| crystal | functional | remark | rate constant k_hop(25 °C) per path, second easiest direction [s⁻¹] | rate constant k_hop(100 °C) per path, second easiest direction [s⁻¹] | rate constant k_hop(250 °C) per path, second easiest direction [s⁻¹] | rate constant k_hop(400 °C) per path, second easiest direction [s⁻¹] |
|---|---|---|---|---|---|---|
| a single Na adatom on Cu(110) | transition-state theory on RPBE with r²SCAN+rVV10's prefactor | the same calculation in r2SCAN+rVV10 missed its lab check on barriers | 630000 | 1.3e+07 | 4.4e+08 | 3.1e+09 |